Q: What does HSE06 (partly with r2SCAN force constants) + T-matrix and Boltzmann transport give for a Cu_C center in 3C-SiC (charge +2, 1 unpaired electron, no free-carrier scattering, 1e20 defects/cm³) (remark: the same calculation in r2SCAN missed its lab check on dopants that give free carriers; the defect's scattering is probably a little low; leaves out scattering by the defect's spin or reorientation; may not be converged in the phonon mesh; rough, as its electronic state depends on the k-points)?
A: The lattice thermal conductivity κ_L at 200 K is 176 W/mK, the lattice thermal conductivity κ_L at 400 K is 126 W/mK and the lattice thermal conductivity κ_L at 600 K is 99.2 W/mK.